1. amorphous In-Ga-Zn oxide (In:Ga:Zn = 2:2:1), O atom (bonded to 2 In and 2 Ga at 1.88 to 2.54 Å), defect-free, quenched sample 8: HSE06 on r2SCAN geometries (remark: such values missed their lab check; a learned potential made the glass) C_Q(¹⁷O) 4.34 MHz
2. rutile SnO2 in P4_2/mnm, complex of a missing tin atom and tin-site silicon (V_Sn–Si_Sn), in the lowest form on its migration path: r²SCAN (remark: a rival form or path lies close; an unsure charge correction; not checked against measurements) relaxation volume at charge -4, Fermi level at the top of the valence band -3.7 Å3, ΔV_rel (q = -4, EF = EC) -38.0 Å3
3. adsorbed CHCHCCCHC on Ir(211): RPBE//rev-vdW-DF2 (remark: the same calculation in rev-vdW-DF2 missed its lab check) reaction energy of formation from gaseous CH4 and gaseous H2 7.82 eV
4. bond scission of adsorbed SiCl3N(CH3)2 that gives N(CH3)2* and SiCl3* on the Si-terminated (10-12) surface of NbSi2: harmonic transition-state theory on optB88-vdW//rev-vdW-DF2 (remark: the same calculation in rev-vdW-DF2 missed its lab check on barriers) base-10 logarithm of the forward reaction rate constant in s⁻¹ at 200 °C -0.4, base-10 logarithm of the forward reaction rate constant in s⁻¹ at 300 °C 1.8, base-10 logarithm of the forward reaction rate constant in s⁻¹ at 400 °C 3.4, log10(k_rev/s⁻¹) at 300 °C, per site at unit coverages -4.9, log10 of the reactive sticking coefficient at 300 °C -9.1
5. single Ru adatom on free-standing pristine monolayer 1H-MoS2 under 2% biaxial tensile strain, at the transition state for passing through: r2SCAN+rVV10 ΔE_def(sheet) 6.15 eV
6. Mo5Si3 in I4/mcm, silicon-site chlorine (Cl_Si), the 8h Si site: r2SCAN + defect scattering theory (remark: not checked against measurements) orientationally averaged specific residual resistivity (dilute limit) 26.5 μΩ cm per at.%, specific residual resistivity along the a axis (dilute limit) 24.4 μΩ cm per at.%, out-of-plane (c-axis) residual resistivity per at.%, dilute limit 30.5 μΩ cm per at.%
7. gas-phase dipolar dissociation e⁻ + Se(CF3) → CF3⁺ + Se⁻ + e⁻: B2GP-PLYP-D3(BJ)//ωB97X-D3(BJ) (remark: not checked against measurements) thermodynamic energy threshold E_thr at 0 K 9.66 eV
8. Si(110) with adsorbed H covering the rest of the surface, band of the rock of SiH3 bonded to Ge (2 modes per cell) at the reacting site after the step SiH4(g) → SiH3* + H* (at two bonded surface atoms (bare Ge and bare Ge)), 1.3 nm² cell: GGA-PBEsol (remark: not checked against measurements; the product may have lower forms) absolute IR intensity A per cell (E-field perpendicular to the surface) 1.2 km/mol
9. a-Al2O3 (7.2 OH/nm²), C atom (bonded to 3 H and O; one of 4 alike) of intact adsorbed Hf(OMe)4, coverage 0.90 per nm²: r2SCAN+rVV10 (remark: one small patch, and a learned potential made the glass; the surface is metastable, as it has a lower form; partly dissociated, with a bond stretched by over 18%; a bond of the surface opens) C-H bond distance 1.10 angstrom, C-O bond distance 1.40 angstrom, perpendicular height above the outermost heavy atom of the adsorbate-free substrate 3.1 angstrom
10. two-atom system of uncharged K and I in free space, lowest electronic state found, relative to the separate atoms: scalar-relativistic LDA (remark: not checked against measurements) E_int at R = 2 Å 3.008 eV, E_int at R = 2.2 Å -0.536 eV, E_int at R = 2.4 Å -2.426 eV, E_int at R = 2.6 Å -3.354 eV
11. (100) face of TiC with no adsorbed species, recoil ejection of C from the surface, kick along the outward normal to the C atom, which has 5 C-Ti bonds to the surface and is outermost, 0.75 nm² cell at 0 K, one trajectory after a recoil of 9.722 eV: r2SCAN molecular dynamics kinetic energy of C along the surface normal at t = 4.38 fs 8.79 eV, kinetic energy of C along the surface normal at t = 9.17 fs 6.58 eV, kinetic energy of C along the surface normal at t = 13.88 fs 4.57 eV, kinetic energy of C along the surface normal at t = 20.71 fs 3.14 eV, kinetic energy of C along the surface normal at t = 28.97 fs 2.10 eV, kinetic energy of C along the surface normal at t = 37.34 fs 1.44 eV
12. the gas-phase dissociative electron attachment e⁻ + ZrCl3I → ZrCl2I⁻ + Cl: PBE0-D3(BJ)//ωB97X-D3(BJ) (remark: not checked against measurements; a ground state's spin is unsure) thermodynamic energy threshold E_thr at 0 K 3.28 eV